Computed values

r²SCAN gives SrLa2Zn2Ga2 (#166) a reflectance at a wavelength of 450 nm of 63 %, a reflectance at a wavelength of 550 nm of 66 %, a reflectance at a wavelength of 633 nm of 62 % and a reflectance at a wavelength of 650 nm of 61 %.
r²SCAN gives SiB6 (R-3m) a reflectance at a wavelength of 450 nm of 18 %, a reflectance at a wavelength of 550 nm of 28 %, a reflectance at a wavelength of 633 nm of 29 % and a reflectance at a wavelength of 650 nm of 29 %.
r²SCAN predicts that Y2Si (#189) has a reflectance at a wavelength of 450 nm of 44 %, a reflectance at a wavelength of 550 nm of 48 %, a reflectance at a wavelength of 633 nm of 48 % and a reflectance at a wavelength of 650 nm of 48 %.
r²SCAN predicts that Pu3BiH3 (#223) has a reflectance at a wavelength of 450 nm of 33 %, a reflectance at a wavelength of 550 nm of 29 %, a reflectance at a wavelength of 633 nm of 31 % and a reflectance at a wavelength of 650 nm of 32 %.
r²SCAN gives Sr4CaAl9 (#166) a reflectance at a wavelength of 450 nm of 59 %, a reflectance at a wavelength of 550 nm of 57 %, a reflectance at a wavelength of 633 nm of 54 % and a reflectance at a wavelength of 650 nm of 54 %.
r²SCAN predicts that La6CoRu (#148) has a reflectance at a wavelength of 450 nm of 56 %, a reflectance at a wavelength of 550 nm of 57 %, a reflectance at a wavelength of 633 nm of 58 % and a reflectance at a wavelength of 650 nm of 58 %.
r²SCAN predicts that Y3Ir2Ga7 (#65) has a reflectance at a wavelength of 450 nm of 50 %, a reflectance at a wavelength of 550 nm of 59 %, a reflectance at a wavelength of 633 nm of 59 % and a reflectance at a wavelength of 650 nm of 59 %.
r²SCAN gives Ba3Pt8Ga (#160) a reflectance at a wavelength of 450 nm of 50 %, a reflectance at a wavelength of 550 nm of 51 %, a reflectance at a wavelength of 633 nm of 53 % and a reflectance at a wavelength of 650 nm of 53 %.
r²SCAN gives Cu8Au2Ge (#12) a reflectance at a wavelength of 450 nm of 60 %, a reflectance at a wavelength of 550 nm of 67 %, a reflectance at a wavelength of 633 nm of 70 % and a reflectance at a wavelength of 650 nm of 71 %.
r²SCAN predicts that La5Ag5Zn2 (#12) has a reflectance at a wavelength of 450 nm of 49 %, a reflectance at a wavelength of 550 nm of 61 %, a reflectance at a wavelength of 633 nm of 67 % and a reflectance at a wavelength of 650 nm of 69 %.
r²SCAN predicts that HfCoCu (#63) has a reflectance at a wavelength of 450 nm of 61 %, a reflectance at a wavelength of 550 nm of 59 %, a reflectance at a wavelength of 633 nm of 56 % and a reflectance at a wavelength of 650 nm of 57 %.
r²SCAN gives ordered BaIn0.5Ga2Al1.5 (#115) a reflectance at a wavelength of 450 nm of 64 %, a reflectance at a wavelength of 550 nm of 60 %, a reflectance at a wavelength of 633 nm of 58 % and a reflectance at a wavelength of 650 nm of 57 %.
r²SCAN gives Mg2VNi9 (#123) a reflectance at a wavelength of 450 nm of 67 %, a reflectance at a wavelength of 550 nm of 69 %, a reflectance at a wavelength of 633 nm of 70 % and a reflectance at a wavelength of 650 nm of 71 %.
r²SCAN predicts that Sr3Ac2N4 (#12) has a reflectance at a wavelength of 450 nm of 27 %, a reflectance at a wavelength of 550 nm of 30 %, a reflectance at a wavelength of 633 nm of 25 % and a reflectance at a wavelength of 650 nm of 25 %.
r²SCAN predicts that La3CoAl (#12) has a reflectance at a wavelength of 450 nm of 58 %, a reflectance at a wavelength of 550 nm of 58 %, a reflectance at a wavelength of 633 nm of 57 % and a reflectance at a wavelength of 650 nm of 57 %.
r²SCAN predicts that LaNi4Cu8 (#139) has a reflectance at a wavelength of 450 nm of 55 %, a reflectance at a wavelength of 550 nm of 56 %, a reflectance at a wavelength of 633 nm of 56 % and a reflectance at a wavelength of 650 nm of 57 %.
r²SCAN predicts that Fe5Si (#164) has a reflectance at a wavelength of 450 nm of 47 %, a reflectance at a wavelength of 550 nm of 51 %, a reflectance at a wavelength of 633 nm of 61 % and a reflectance at a wavelength of 650 nm of 62 %.
r²SCAN gives Lu2CTe (#194) a reflectance at a wavelength of 450 nm of 34 %, a reflectance at a wavelength of 550 nm of 36 %, a reflectance at a wavelength of 633 nm of 37 % and a reflectance at a wavelength of 650 nm of 37 %.
r²SCAN gives ordered CaMg0.8Zn0.2 (#123) a reflectance at a wavelength of 450 nm of 57 %, a reflectance at a wavelength of 550 nm of 59 %, a reflectance at a wavelength of 633 nm of 59 % and a reflectance at a wavelength of 650 nm of 59 %.
r²SCAN gives SrGa2Sn (#62) a reflectance at a wavelength of 450 nm of 57 %, a reflectance at a wavelength of 550 nm of 59 %, a reflectance at a wavelength of 633 nm of 62 % and a reflectance at a wavelength of 650 nm of 63 %.
r²SCAN predicts that MnPd7As2 (I4/mmm) has a reflectance at a wavelength of 450 nm of 54 %, a reflectance at a wavelength of 550 nm of 55 %, a reflectance at a wavelength of 633 nm of 59 % and a reflectance at a wavelength of 650 nm of 59 %.
r²SCAN gives Ti3TaMn2 (P4/mmm) a reflectance at a wavelength of 450 nm of 53 %, a reflectance at a wavelength of 550 nm of 52 %, a reflectance at a wavelength of 633 nm of 52 % and a reflectance at a wavelength of 650 nm of 52 %.
r²SCAN predicts that MgCu4Sb2 (#136) has a reflectance at a wavelength of 450 nm of 51 %, a reflectance at a wavelength of 550 nm of 58 %, a reflectance at a wavelength of 633 nm of 57 % and a reflectance at a wavelength of 650 nm of 58 %.
r²SCAN predicts that Ta3MoGa2C2 (P3m1) has a reflectance at a wavelength of 450 nm of 47 %, a reflectance at a wavelength of 550 nm of 46 %, a reflectance at a wavelength of 633 nm of 47 % and a reflectance at a wavelength of 650 nm of 48 %.